DFT results

Hf2TiGe2 (P4/mbm); PET-OMat-S (machine-learned potential); volume 18.1 Å^3/atom
BaAu6Ge (R-3m); r2SCAN+D3(BJ)-ATM; volume 22.5 Å^3/atom
Hf$_6$Zr$_2$N (Fm-3m); r2SCAN; volume 20.3 Å^3/atom
SrSnTeO$_6$ (P312); MACE-MPA-0+D3(BJ) (machine-learned potential); volume 14.9 Å^3/atom
Mg$_2$ZnS$_2$Te (Cmc2$_1$); r2SCAN; volume 24.6 Å^3/atom
NbMoCo$_5$Pt (P1); r2SCAN (remark: doubtful); volume 12.4 Å^3/atom
Zr$_5$NbC$_6$ (C2/m); r2SCAN; volume 12.7 Å^3/atom
IrRhGe$_4$ (I4$_1$/amd); PET-OMAD-S (machine-learned potential); volume 16.9 Å^3/atom
Fe$_3$Co (P4/nmm); PBEsol; volume 11.0 Å^3/atom
ordered Si$_{0.25}$Ge$_{0.75}$S$_2$ (I-42m); rev-vdW-DF2; volume 21.9 Å^3/atom
V5Mo3 (P4/mmm); r2SCAN; volume 14.0 Å^3/atom
ZrNi2Cu3 (Cmmm); MACE-MPA-0 (machine-learned potential); volume 13.5 Å^3/atom